SCAN+rVV10 predicts that As₂O₃ (R3m) (-3% uniaxial strain along [1-100], other dimensions held) has a directionally averaged hole effective mass (harmonic mean) of 0.937 mₑ, a strain energy per atom of 8.959 meV per atom and an applied uniaxial stress (σ > 0 for tension) of -5.176 GPa. r2SCAN+D3(BJ) gives C₆Cl₂P₂S₄ (P2₁/c) a formation energy of 0.1 eV atom⁻¹. DFT-PBEsol predicts that FeLaS₃ (Pnma) has a net spin moment of 0.5 Bohr magnetons per atom. rSCAN gives Sr3TiFe2O9 (P4/mmm) (+1.6% uniaxial strain along [110]) a net spin moment of 0.5 Bohr magnetons per atom. DFT-HSE06 predicts that CrNSc₃ (Pm3̄m) (remark: not the ground state) has a bulk modulus B0 of 106 GPa. DFT-PBEsol gives HfTiZr4In4 (P4/m) a C13 of 84.77 GPa, a C33 of 139.5 GPa, a C44 of 86.31 GPa, a largest single-site spin moment (m_max) of 0.815 Bohr magnetons, a polycrystalline Poisson's ratio ν (Hill average) of 0.269 and a polycrystalline P-wave velocity of 4.820 km s⁻¹. DD-r2SCANH predicts that Ag₃KO₆Rb₂ (P2/m) has a theoretical band gap of 2.9 eV. evGW@r2SCAN gives Li₃NbO₈ (I4̄2m) a theoretical minimum direct energy gap of 6.876 eV. DFT-PBEsol gives Co₂IrZr₃ (P3̄m1) (remark: not the ground state) an atomic volume of 16 A^3/atom. DFT-PBEsol predicts that BiCoInNi₃ (P6̄m2) has a lowest zone-center optical phonon frequency (negative if imaginary) of 42.45 1/cm. DFT-HSE06 predicts that ordered Sb₀.₅P₀.₅As₂Al₂ (Imm2) (at 8 GPa) has a theoretical band gap of 0.0 eV. vdW-DF3-opt1 gives BTe (Fmm2) an atomic volume of 21 A^3/atom. DFT-r2SCAN gives MnPt5Sb (P4/mmm) a formation energy of -0.5 eV atom⁻¹. DFT-PBEsol predicts that Mg₂SSe₅Zn₄ (Cm) has an atomic volume of 23 A^3/atom. DFT-PBEsol predicts that AlCuScSe₂Te₂ (C2) has a formation energy of -0.6 eV atom⁻¹. DFT-PBEsol predicts that Co₃GeSi (Cmcm) (-0.8% biaxial strain in the (001) plane) has a net spin moment of 0.3 Bohr magnetons per atom.